DFT results

## HfAuGa (P6̄m2)
r2SCAN results
phonon energy below which half of the resistivity at 77 K lies: 10 meV

## YRh₂GeSi (I4mm)
r2SCAN results
phonon energy below which half of the resistivity at 77 K lies: 16 meV

## Ta₄CuGe (I422)
PBEsol+SOC results
phonon energy below which half of the resistivity at 77 K lies: 13 meV

## ZrZn₂Ge₂ (Cmcm)
r2SCAN results
phonon energy below which half of the resistivity at 77 K lies: 14 meV

## Heusler YAg₂In
r2SCAN results
phonon energy below which half of the resistivity at 77 K lies: 6.1 meV

## Sr₂MgAu₄Al₃ (P4̄m2)
PBEsol+SOC results
phonon energy below which half of the resistivity at 77 K lies: 5.0 meV

## ZrSnTe (P4/nmm)
PBEsol+SOC results
phonon energy below which half of the resistivity at 77 K lies: 14 meV

## Y₂VIr₃ (R3̄m)
r2SCAN results
phonon energy below which half of the resistivity at 77 K lies: 14 meV